CaBi2O4 in P1 was studied in r²SCAN, where its shear modulus equals 17 GPa and its Young's modulus equals 43 GPa. Ba2PbTiO6 in Fm-3m was studied in r²SCAN, where its shear modulus equals 90 GPa and its Young's modulus equals 225 GPa. Within r²SCAN, cubic Ge₄CO₆ in F4̄3m is found to have a shear modulus of 50 GPa and a Young's modulus of 125 GPa. MgIr3O8 in Cmmm was studied in r²SCAN, where its shear modulus equals 100 GPa and its Young's modulus equals 264 GPa. Within r2SCAN+rVV10, tetragonal HgZn₂Te₂I₂ in P4̄m2 is found to have a shear modulus of 12 GPa and a Young's modulus of 31 GPa. Within r²SCAN, hexagonal calcium zinc aluminum germanide (CaZn₂Al₂Ge₂) in P6̄m2 is found to have a shear modulus of 47 GPa and a Young's modulus of 112 GPa. Within r2SCAN+rVV10, hexagonal zinc indium sulfide in P3̄m1 is found to have a shear modulus of 16 GPa and a Young's modulus of 43 GPa. Within r²SCAN, orthorhombic NaCaPbInSe₄ in Imma is found to have a shear modulus of 29 GPa and a Young's modulus of 72 GPa. trigonal Ge₆As₂P₆Se₃ in P31m was studied in r2SCAN+D4, where its shear modulus equals 18 GPa and its Young's modulus equals 45 GPa. Within r2SCAN+rVV10, trigonal Ti₂SeS₃ in P3̄m1 is found to have a shear modulus of 28 GPa and a Young's modulus of 69 GPa. monoclinic BaSrTh₂V₄O₁₂ in Pm was studied in r²SCAN, where its shear modulus equals 73 GPa and its Young's modulus equals 192 GPa. Within r²SCAN, La2YWO3N3 in P21 is found to have a shear modulus of 71 GPa and a Young's modulus of 185 GPa. Within r2SCAN+U, orthorhombic chromium dioxide (CrO₂) in Cmcm is found to have a shear modulus of 63 GPa and a Young's modulus of 159 GPa. Within r2SCAN+rVV10, skutterudite Sn₃Ir₂S₃ is found to have a shear modulus of 68 GPa and a Young's modulus of 171 GPa. Within r2SCAN+U, Fe3InO6 in Ia-3 is found to have a shear modulus of 74 GPa and a Young's modulus of 198 GPa. orthorhombic tungsten iridium boride (W₂Ir₃B₅) in Amm2 was studied in r2SCAN+rVV10, where its shear modulus equals 161 GPa and its Young's modulus equals 415 GPa. trigonal cobalt manganese nitride (CoMn₂N₃) in P3̄m1 was studied in r²SCAN, where its shear modulus equals 138 GPa and its Young's modulus equals 349 GPa. Within r²SCAN, trigonal YSiI in P3̄m1 is found to have a shear modulus of 9 GPa and a Young's modulus of 23 GPa. Pd6O3BrCl5 in I-4m2 was studied in r²SCAN, where its shear modulus equals 13 GPa and its Young's modulus equals 36 GPa. antifluorite dirhodium phosphide was studied in r²SCAN, where its shear modulus equals 93 GPa and its Young's modulus equals 248 GPa. rhombohedral Ca₇Si₁₆O₃₉ in R3 was studied in GGA-PBEsol, where its shear modulus equals 31 GPa and its Young's modulus equals 80 GPa. rhombohedral Pb₃Sb₄O₉ in R3 was studied in r²SCAN, where its shear modulus equals 10 GPa and its Young's modulus equals 26 GPa. Within r2SCAN+D4, Ge6S7 in Cmcm is found to have a shear modulus of 16 GPa and a Young's modulus of 40 GPa. YTaNb2O6 in Amm2 was studied in r²SCAN, where its shear modulus equals 104 GPa and its Young's modulus equals 260 GPa.